Calculated properties

According to r2SCAN, ScMn2Al5 (I4/mmm) has an rms group velocity of electrons at the Fermi energy of 3.69 10⁵ m/s, an intraband plasma frequency for a-axis polarisation of 3.36 eV, a plasma frequency along the b axis of 3.36 eV and an ωp (E ∥ c) of 1.36 eV.
At the a fit to the RPA's screening (on r2SCAN's bands) level, the titanium tin oxide TiSnO4 (#113) shows an inverse screening length μ of 1.43 Å⁻¹.